diamond-cubic Ge (Fd-3m, no. 227), phosphorus–vacancy pair (E center) (P_Ge–Va_Ge), at the measured lattice, charge -2, spin 1/2, about Cs symmetry, nucleus: P with 3 Ge at 2.38 Å, part of the defect, 3.62 Å from the atom with the most spin
functional: PBEsol on HSE06 geometries
remark: probably depends on the cell's size; sensitive to the k-mesh
net spin on the atom (in its Voronoi cell): 0.006 electrons

H3O⁺-driven hydrolytic Si–C bond breaking in aqueous solution for SiF3–CH2NH2, a cluster model of an unexposed or plasma-treated low-k film, 3 further explicit waters, etchant at 1 mol/L, an alternative to the lowest path found, associative path
functional: r²SCAN-D4/SMD//B3LYP-D4
remark: this method missed its lab check
Gibbs energy barrier at 25 °C (largest rise from the reactants or any minimum reached first): 122.5 kJ/mol

SiO2(101) (α-cristobalite, 4.9 single silanols/nm²), band of the bend of OH bonded to Hf and Si (one mode per cell) at the reacting site after the step Hf-O-H* + SiH(NMe2)3 → Hf-O-SiH(NMe2)2* + HNMe2 (earlier: HfCl4 binds at O-H and loses Cl as HCl, then H2O replaces the grafted group's Cl with OH, releasing HCl (three times)), 1.6 nm² cell
functional: r²SCAN+rVV10
remark: such values missed their lab check in r2SCAN+rVV10; the product may have lower forms
harmonic wavenumber: 1015 cm-1

clean TiN(100) slab, surface Ti atom (bonded to 5 N, and to I of the adsorbate; 0.1 Å below the adsorbate-free surface's top heavy atom; one of 2 alike) beside the adsorbed product of the step SiH2I2 → SiH2I* + I*, coverage 0.86 per nm²
functional: PBEsol ΔSCF on r²SCAN+rVV10 geometries
remark: its lab check passed, but had no case like this; the program warned about the relaxation's electronic state; the product may have lower forms
core-level Ti 2p3/2 binding-energy shift (relative to the substrate's own line): 0.17 eV

SnSSe (Se-Sn-S from the bottom) on ZrS2 bilayer midway between AbC AbC and AbC BcA stacking, sites lettered from the bottom, anions in capitals, strained to a common lattice
functional: HSE06-D3(BJ) on r²SCAN+rVV10 geometries
remark: not checked against measurements; sensitive to the layer spacing, which this method didn't relax
energy relative to AbC AbC stacking: 29.70 meV per unit cell

amorphous In-Ga-Zn oxide (In:Ga:Zn = 1:3:6), O atom (bonded to 1 In, 1 Ga and 1 Zn; 2.50 Å from the defect) at interstitial H (charge +1; as a hydroxyl; nearest metals Zn at 2.5 Å, Zn at 2.5 Å, Zn at 2.6 Å, Ga at 3.1 Å and In at 3.6 Å)
functional: DFT (r2SCAN)
remark: not checked against measurements; a learned potential made the glass; includes a lasting rearrangement of the glass; without the cell's charged background, about 0.2 eV higher per unit of positive charge; with the core hole its sign may differ
initial-state O 1s binding-energy shift (relative to its element's mean in the defect-free film): -0.28 eV
initial-state O 1s binding-energy shift (relative to the same atom without the defect): 0.08 eV

amorphous InGaO_x (In/Ga = 2/1), O atom (of a hydroxyl; neighbours In at 2.03 Å (which has 4 O), In at 2.17 Å (6 O); H at 0.969 Å; 0.97 Å from the defect) at interstitial H (charge +1; as a hydroxyl; nearest metals In at 2.4 Å, In at 2.4 Å, In at 3.0 Å, Ga at 3.1 Å and Ga at 3.1 Å)
functional: LAK on r²SCAN geometries
remark: such values missed their lab check; a learned potential made the glass
quadrupole coupling C_Q of ¹⁷O: 7.70 MHz
field-gradient asymmetry η: 0.74

NiSi (Pnma, no. 62), Br_i diffusion, at rest Br takes a site of Si and pushes that atom out, in the fastest direction, along [010]
functional: r²SCAN + harmonic transition-state theory
remark: not checked against measurements; the small cell strains the interstitial, raising its energy; the small cell strains the saddle, raising its energy; one saddle of the network is mostly a move of host atoms, with an assumed prefactor; most of the impurity would be trapped at vacancies, so a measured diffusivity would be lower; reaching this path from the most stable site may cost more
log10 of the diffusivity in m²/s (100 °C): -33.5
log10 of the diffusivity in m²/s (400 °C): -21.7
log10 of the diffusivity in m²/s (800 °C): -16.3
activation energy of diffusion (Arrhenius slope at 400 °C): 1.96 eV
log10 of the diffusion prefactor D0 in m²/s (400 °C): -7.1